Q: What does transition-state theory on r2SCAN-D4//PBE0-D3(BJ) give for the gas-phase reaction Si(NEt2)(OMe)3 → Si(NHEt)(OMe)3 + C2H4 (remark: not checked against measurements)?
A: The log10 of the high-pressure rate constant in s⁻¹ (200 °C) is -17.8, the log10 of the high-pressure rate constant in s⁻¹ (300 °C) is -12.4 and the log10 of the high-pressure rate constant in s⁻¹ (400 °C) is -8.5.

Q: What does transition-state theory on ωB97M(2)//PBE0-D3(BJ) give for the gas-phase reaction Mg(NMe2)2 → MgH(NMe2) + MeN=CH2 (remark: not checked against measurements; the saddle lies below the separated products)?
A: The log10 of the high-pressure rate constant in s⁻¹ (200 °C) is -0.5, the log10 of the high-pressure rate constant in s⁻¹ (300 °C) is 2.0 and the log10 of the high-pressure rate constant in s⁻¹ (400 °C) is 3.8.

Task: estimate the transition-state theory on CCSD(T)//PBE0-D3(BJ) result for the gas-phase reaction SbH2(iBu) → SbH + isobutane (remark: not checked against measurements; the products need a change of spin).
Answer: log10 of the high-pressure rate constant in s⁻¹ (200 °C) -6.5, log10 of the high-pressure rate constant in s⁻¹ (300 °C) -3.0 and log10 of the high-pressure rate constant in s⁻¹ (400 °C) -0.6

Q: What does transition-state theory on CCSD(T)//PBE0-D3(BJ) give for the gas-phase reaction SnH3(OMe) → SnH2 + MeOH (remark: not checked against measurements)?
A: The log10 of the high-pressure rate constant in s⁻¹ (200 °C) is -8.0, the log10 of the high-pressure rate constant in s⁻¹ (300 °C) is -4.2 and the log10 of the high-pressure rate constant in s⁻¹ (400 °C) is -1.5.

Task: estimate the transition-state theory on ωB97M(2)//PBE0-D3(BJ) result for the gas-phase reaction BH2(NEtMe) → BH3 + MeN=CHMe (remark: not checked against measurements; the saddle lies below the separated products).
Answer: log10 of the high-pressure rate constant in s⁻¹ (200 °C) -10.3, log10 of the high-pressure rate constant in s⁻¹ (300 °C) -6.1 and log10 of the high-pressure rate constant in s⁻¹ (400 °C) -3.2

Q: What does transition-state theory on r2SCAN-D4//PBE0-D3(BJ) give for the gas-phase reaction GaH2Ph → GaH + C6H6 (remark: not checked against measurements)?
A: The log10 of the high-pressure rate constant in s⁻¹ (200 °C) is -13.2, the log10 of the high-pressure rate constant in s⁻¹ (300 °C) is -8.5 and the log10 of the high-pressure rate constant in s⁻¹ (400 °C) is -5.2.

Task: estimate the transition-state theory on r2SCAN-D4//ωB97M-V result for the gas-phase reaction Ti(nPr)4 → TiH(nPr)3 + propene (remark: not checked against measurements; the saddle lies below the separated products).
Answer: log10 of the high-pressure rate constant in s⁻¹ (200 °C) -0.7, log10 of the high-pressure rate constant in s⁻¹ (300 °C) 1.6 and log10 of the high-pressure rate constant in s⁻¹ (400 °C) 3.2

Task: estimate the transition-state theory on CCSD(T)//PBE0-D3(BJ) result for the gas-phase reaction ZnMe(OEt) → ZnHMe + MeCHO (remark: not checked against measurements).
Answer: log10 of the high-pressure rate constant in s⁻¹ (200 °C) -3.0, log10 of the high-pressure rate constant in s⁻¹ (300 °C) -0.1 and log10 of the high-pressure rate constant in s⁻¹ (400 °C) 1.9

Q: What does transition-state theory on ωB97M(2)//ωB97M-V give for the gas-phase reaction SiH3(SiMe3) → SiH2 + SiHMe3 (remark: not checked against measurements; the saddle lies below the separated products)?
A: The log10 of the high-pressure rate constant in s⁻¹ (200 °C) is -6.4, the log10 of the high-pressure rate constant in s⁻¹ (300 °C) is -2.3 and the log10 of the high-pressure rate constant in s⁻¹ (400 °C) is 0.6.

Task: estimate the transition-state theory on CCSD(T)//PBE0-D3(BJ) result for the gas-phase reaction Si(iPr)4 → SiH(iPr)3 + propene (remark: not checked against measurements).
Answer: log10 of the high-pressure rate constant in s⁻¹ (200 °C) -27.1, log10 of the high-pressure rate constant in s⁻¹ (300 °C) -20.0 and log10 of the high-pressure rate constant in s⁻¹ (400 °C) -14.9

Q: What does transition-state theory on CCSD(T)//PBE0-D3(BJ) give for the gas-phase reaction InMe2(NHiPr) → InHMe2 + HN=CMe2 (remark: not checked against measurements)?
A: The log10 of the high-pressure rate constant in s⁻¹ (200 °C) is -0.9, the log10 of the high-pressure rate constant in s⁻¹ (300 °C) is 1.5 and the log10 of the high-pressure rate constant in s⁻¹ (400 °C) is 3.3.

Task: estimate the transition-state theory on r2SCAN-D4//PBE0-D3(BJ) result for the gas-phase reaction SiMe3(NHEt) → SiMe3(NH2) + C2H4 (remark: not checked against measurements).
Answer: log10 of the high-pressure rate constant in s⁻¹ (200 °C) -17.6, log10 of the high-pressure rate constant in s⁻¹ (300 °C) -12.2 and log10 of the high-pressure rate constant in s⁻¹ (400 °C) -8.4